Computed values

Zr2SbSe6 (space group C2/m, No. 12) by r²SCAN+rVV10 → plasma energy 1.64 eV, root mean square (RMS) electron velocity on the Fermi surface 3.29 ×10⁵ m/s, ρ·λ 64.1 ×10⁻¹⁶ Ω m², minimum plasma energy ħω_p 0.79 eV, ħω_p (max) 1.99 eV, ρ0λ along the best axis 45.5 ×10⁻¹⁶ Ω m²
C18H5F5 (space group P-1, No. 2) by r²SCAN+rVV10 → energy above the ground-state hull 515 meV per atom, cohesive energy per atom 5.62 eV per atom, D_calc 1.62 g/cm^3